Computed values

With N12, we obtain for ordered Hf0.5Zr0.5O2(110) surface (I4_1/amd, no. 141) (film 3.6 angstroms in thickness) an electron affinity χ of 2.20 eV.

With DD-RSH-CAM+SOC, we obtain for I substituting for Br (site 1 of 3) in Nb2Tl5S4Br9 (Immm) (5.56% I) (remark: doubtful: the k-mesh, or the interpolation on it, may be too coarse) a calculated largest energy gap near the Fermi level of 3.523 eV and a calculated ε(lowest unoccupied) − ε(highest occupied) of 3.523 eV.

With PBEsol+DMFT, we obtain for the (110) surface of MnFe2Co3 (P4/mmm) (8.0 Å film) a maximum long-time d-shell magnetic moment in the paramagnetic phase of 3.802 Bohr magnetons and a max. instantaneous d moment of 3.910 Bohr magnetons.

With rVV10, we obtain for NbPtS2Se2 (Pm) a formation energy per atom of -0.60 eV atom⁻¹.

With TASK, we obtain for SrMgZnGa2 (I-4m2, no. 119) a D(E) averaged from about 0.4 eV below to about 0.4 eV above EF of 0.352 states/eV per atom.

Calculations on an yttrium dopant on a calcium site (YCa) in calcium peroxide (CaO2) (C2/c, no. 15) (12.5% Y doping) with DD-r²SCANH (remark: doubtful: the k-mesh, or the interpolation on it, may be too coarse) yield a calculated ε(lowest unoccupied) − ε(highest occupied) of 1.150 eV.

Calculations on neutral silver on the niobium site (AgNb) in a sheet of TaNbAgS4 (supercell of 28 atoms) with r²SCAN+SOC (remark: doubtful) yield a work function of 5.53 eV.

With MS-B86bl, we obtain for a tin dopant on an indium site (SnIn) in ScZr9In2 (P4/mmm, no. 123) (1 out of 4) (remark: doubtful: it includes the strain energy of another functional's geometry) a substitution energy of -0.54 eV.

With WC, we obtain for AuCu2NiSn2(100) surface (C2/m, no. 12) (film 19.5 angstroms in thickness) (remark: doubtful: it includes the strain energy of another functional's geometry) a surface energy γ of 1.05 J/m².

With WC, we obtain for ordered In0.5Al0.5Se(100) surface (P-1, no. 2) (film 4.9 angstroms in thickness) (remark: doubtful: it includes the strain energy of another functional's geometry) a surface energy γ of 0.19 J/m².

With r2SCAN, we obtain for Pt2SnBi(11-20) surface (P-6m2, no. 187) (film 10.6 angstroms in thickness) (remark: doubtful) a D(E) averaged from about 0.2 eV below to about 0.2 eV above EF of 0.432 states/eV per atom.

Calculations on Ge substituting for Cu in Ti4Cu2O (Fd-3m) (1 in 8) with MACE-MPA-0 (machine-learned potential) yield a substitution energy of -0.84 eV.